Simulation summary

* PtCu3Be4 in I4/mmm, (102) surface: r2SCAN vacuum work function 4.5 eV
* RbCu2TaTe4 in Pma2: r2SCAN heat of formation -0.5 eV atom⁻¹
* Zn3P2O8 in P2_1/c, temperature: 300: Boltzmann equation in PET-MAD, on a structure that the potential relaxed and DFT didn't relative coherence contribution to the lattice thermal conductivity at 300 K (BTE, machine-learned potential) 44.00 %, τ_4ph⁻¹/τ_tot⁻¹ for heat-carrying phonons at T = 300 K (machine-learned potential, Boltzmann equation) 11.4 %, Λ at κ_cum/κ_L = 0.5 (MLP-based phonon BTE, 300 K) 8.7 nm, MLIP lattice thermal conductivity in the a direction at 300 K from the phonon BTE 1.23 W/mK, κ_lat along the b axis at 300 K from the phonon Boltzmann equation with a machine-learned potential 1.28 W/mK, lattice thermal conductivity along the c axis at 300 K (BTE, MLIP) 1.47 W/mK
* OsOBr2 in Immm: r²SCAN+rVV10 bulk modulus B 56 GPa
* Ag3In8Ga in P422: PBEsol heat of formation 0.0 eV atom⁻¹
* CsNdSb4O12 in P-31m: r2SCAN ρ 5.47 g/cm3, energy above the convex hull of competing phases -18 meV/atom
* SmLuO2(O2) in Cm: HSE06 (remark: 4f levels left out) calculated direct gap E_g^dir 5.86 eV
* Ag3Ga3W2O12 in Ia-3d: r²SCAN+U bulk modulus B 119 GPa
* α-Fe2SiO4: Boltzmann equation in r²SCAN+U (remark: without scattering by spins) r2SCAN+U BTE phonon thermal conductivity κ_ph in the direction of poorest heat conduction at 300 K 2.23 W/mK
* Pb4MnTi3O12 in I4mm: r2SCAN (remark: the magnetic order is undecided) max. atomic moment 2.34 μB, saturation magnetization 0.14 T, FM stabilisation energy against the most favourable competing order 0.0 meV per magnetic atom
* BaY4Si5O17 in P2_1/m: fully quasi-harmonic phonons in HSE06 (with r²SCAN's k-mesh correction) mean linear thermal expansivity at T = 300 K from fully quasi-harmonic HSE06 phonons 3.1 ×10⁻⁶ K⁻¹
* Na2Ca5Si4S8 in P-3m1: an independent-particle absorption spectrum (r²SCAN+rVV10, shifted to HSE06's gap) calculated energy of the absorption threshold above the fundamental gap 0.00 eV, Δn at 589 nm 0.119, index of refraction at 589 nm 2.53
* TaMn2 in Fd-3m: r2SCAN ρ 11.68 g/cm3, energy above the convex hull of competing phases 42 meV/atom, cohesive energy (E_coh) 4.86 eV atom⁻¹, total density of states (TDOS) at E_F 0.87 per eV per atom
* HfZrN in Cmmm: r2SCAN ρ 9.97 g/cm3, energy above the convex hull of competing phases 9 meV/atom, cohesive energy (E_coh) 6.98 eV atom⁻¹, total density of states (TDOS) at E_F 0.41 per eV per atom
* BaSnS in P4/nmm, (112) surface: r²SCAN+rVV10 vacuum work function 3.0 eV
* AlNbO3 in P-6m2, (0001) surface: r2SCAN ionization energy 4.7 eV
* Ti6Ru6AsP5 in P-62m, spin-orbit: if heavy: linear response in r²SCAN electron-phonon mass enhancement parameter λ 2.13
* CsBaAsSe4 in Pnma, temperature: 300: Boltzmann equation in PET-MAD, on a structure that the potential relaxed and DFT didn't Tr(κ_L)/3 at 300 K (BTE, ML interatomic potential) 0.34 W/mK, BTE-calculated κ_latt in the direction of easiest heat flow at 300 K (ML interatomic potential) 0.51 W/mK, MLIP-BTE phonon thermal conductivity at 300 K, minimised over all directions 0.25 W/mK, anisotropy factor κ_lat(max)/κ_lat(min) at T = 300 K from the BTE with MLIP force constants 1.99, MLIP-BTE average κ_lat at 300 K with no isotope scattering 0.34 W/mK, mean frequency-normalised phonon linewidth at 300 K from MLIP-based Boltzmann transport 6.74 %
* MgTi4O9 in P-1: HSE06 total magnetic moment per atom 0.0 μB per atom
* Y2Zr6N7 in Fm-3m: PBEsol ρ 6.88 g/cm3, energy above the convex hull of competing phases 37 meV/atom, total density of states (TDOS) at E_F 0.31 per eV per atom
* KCu2Au3 in P6/mmm: r2SCAN heat of formation -0.1 eV atom⁻¹
* CaScTaNbO3N3 in R3: HSE06 calculated direct gap E_g^dir 3.71 eV, calculated E_gap with SO coupling 3.51 eV, ρ 6.17 g/cm3, energy above the convex hull of competing phases 114 meV/atom
* Ba2AuAs in Fm-3m, pair: As Au: a learned potential minimum MLIP antisite pair formation energy (cells relaxed with the MLIP, not with DFT) 1.05 eV, MLIP energy of the most stable alternative ordering relative to the crystal (smallest cells, or any cell if clearly below the crystal, relaxed with the MLIP but not DFT) 25 meV/atom
* HgSe2 in P3_121: r²SCAN+rVV10 bulk modulus B 24 GPa
* MgZnGe2As4 in P222_1: DD-RSH-CAM with spin-orbit coupling calculated bandgap energy 1.2 eV
* ScSbTe2I2(0 0 1) surface in C2/m: r²SCAN+D4 ionization energy 5.6 eV
* TaBO4 in I41/amd, temperature: 300, grain: 20: Boltzmann equation in r²SCAN κ_l,avg (300 K, phonon BTE, r2SCAN) 46.09 W/mK, smallest principal value of the lattice thermal conductivity tensor at 300 K from the Boltzmann transport equation with r²SCAN 43.17 W/mK, ratio of maximum to minimum directional lattice thermal conductivity at 300 K from the Boltzmann transport equation with the r2SCAN functional 1.20, average frequency-normalised phonon linewidth at 300 K (Boltzmann transport, r2SCAN) 0.60 %, fractional contribution of intermode tunnelling to κ_ph at T = 300 K from the phonon Boltzmann equation in r2SCAN 1.00 %, r2SCAN orientationally averaged lattice thermal conductivity κ_lat for 20 nm grains at 300 K 9.1 W/mK
* LaTiN2 in P4/nmm: r²SCAN+rVV10 polarised reflectance contrast ΔR at 633 nm 4 points
* Li3Hg5Bi in P-62m: PBEsol total magnetic moment per atom 0.0 μB per atom
* NbSi2N4 in P6_3/mmc: r2SCAN bulk modulus B 106 GPa
* Cu3NiO4 in C2/m: r²SCAN+U calculated bandgap energy 1.2 eV
* Ag2In2TeS3 in C2: r²SCAN+rVV10 with the gap of HSE06, with independent particles film extinction coefficient at 193 nm 1.65, index of refraction of the film at 193 nm 2.45